First-principles data

crystal  functional  remark  Δ$_{r}$E for separately adsorbed species [eV]
N(CH$_{3}$)$_{2}$(ads) → CH$_{3}$NCH$_{2}$(ads) + H(ads) on the Mo(321) surface  RPBE//rev-vdW-DF2  not checked against measurements  -0.16
reaction Ru(C2H5)Cp(CO)2* + O* → Ru(cyclo[CCHCHCHCH])(C2H5)(CO)2* + OH* on Ru(0001)  RPBE//rev-vdW-DF2  this method puts whole depositions too far uphill; a ligand is bound by another atom than usual  -0.46